First-principles data

r²SCAN run on AlSb (P42/mnm), (1 0 1) facet, t_film = 11.3 Å finished: electron affinity (EA) = 4.01 eV [expt.: AlSb (zincblende, F-43m): electron affinity = 3.64 eV (300 K)]
HSE06 run on ZnMg2N2 (I4/mmm), (1 1 0) facet, t_film = 13.3 Å finished: electron affinity (EA) = 3.04 eV